Computed values

At the DFT (PBEsol) level, Cd substituting for Bi in rhombohedral Bi (R-3m) (1 in 32) (remark: doubtful) shows a substitutional energy of 0.66 eV.